Crystal	Case	Theory	Remark	Result
reaction tmm* → CH2C(CH)CH2* + H* on Mo/N-terminated β-Mo2N(001)	tmm: trimethylenemethane	harmonic transition-state theory on rev-vdW-DF2	this method missed its lab check on barriers; the program warned about an electronic state	log10(k_f/s⁻¹) at 200 °C 7.6; log10(k_f/s⁻¹) at 300 °C 8.5; log10(k_f/s⁻¹) at 400 °C 9.2; lg(k_rev/s⁻¹) at 300 °C, site-normalised, unit coverages 6.8
the reaction RuOF4* + Zn* → RuOF3* + ZnF* on Ru(0001)	-	harmonic transition-state theory on rev-vdW-DF2	this method missed its lab check on barriers; the saddle is only one stage's, and another may be higher; DFT didn't follow the whole path	log10 of the forward rate coefficient in s⁻¹ per surface site at 200 °C, for unit coverages of the reactants 12.8; log10 of the forward rate coefficient in s⁻¹ per surface site at 300 °C, for unit coverages of the reactants 12.8; log10 of the forward rate coefficient in s⁻¹ per surface site at 400 °C, for unit coverages of the reactants 12.7; lg(k_rev/s⁻¹) at 300 °C, site-normalised, unit coverages 6.5
the reaction Si3H8* → SiH3SiH2* + SiH3* on Si-terminated hexagonal MoSi2(10-11)	-	harmonic transition-state theory on RPBE//rev-vdW-DF2	a lower path, on which other bonds change too, may exist; further bonds break past the saddle; the reactant is unbound in this method, so this means little	log10(k_f/s⁻¹) at 200 °C -2.3; log10(k_f/s⁻¹) at 300 °C 0.1; log10(k_f/s⁻¹) at 400 °C 1.8
dissociation of adsorbed CH₂CH₂I into adsorbed CH₂CHI and H on Mo(110)	-	harmonic transition-state theory on optB88-vdW//rev-vdW-DF2	the same calculation in rev-vdW-DF2 missed its lab check on barriers; the path may rise further; only an estimate, as no saddle converged; a reactant or product has no intact minimum	log10(k_f/s⁻¹) at 200 °C 11.1; log10(k_f/s⁻¹) at 300 °C 11.3; log10(k_f/s⁻¹) at 400 °C 11.4